| crystal | space group | method | remark | result |
|---|---|---|---|---|
| Hf3Mo4 | I4/mmm | PET-MAD-S 1.6 (machine-learned potential) | - | shear modulus (Hill average) 58.59 GPa; Young's modulus (Hill average) 155.2 GPa; elastic constant C11 238.8 GPa; elastic constant C12 103.5 GPa; elastic constant C13 101.9 GPa; elastic constant C33 237.5 GPa |
| Pd7Cu2 | C2/m | MACE-MPA-0 (machine-learned potential) | - | shear modulus (Hill average) 49.23 GPa; Young's modulus (Hill average) 132.6 GPa; Poisson's ratio (Hill average) 0.347; longitudinal speed of sound in a polycrystal 4.393 km/s; transverse speed of sound in a polycrystal 2.127 km/s; elastic Debye temperature 290.0 K |
| ZrCoNiZn | F222 | PET-OMat-S (machine-learned potential) | doubtful: it relaxed to a cell whose proportions differ from the given one's by over 8% | shear modulus (Hill average) 36.76 GPa; Young's modulus (Hill average) 101.5 GPa; Poisson's ratio (Hill average) 0.381; longitudinal speed of sound in a polycrystal 4.843 km/s; transverse speed of sound in a polycrystal 2.127 km/s; elastic Debye temperature 296.6 K |
| Mn8CrVZr6 | #139 | PET-OMat-S (machine-learned potential) | - | shear modulus (Hill average) 49.02 GPa; Young's modulus (Hill average) 126.5 GPa; elastic constant C11 163.1 GPa; elastic constant C12 93.67 GPa; elastic constant C13 47.31 GPa; elastic constant C33 201.6 GPa |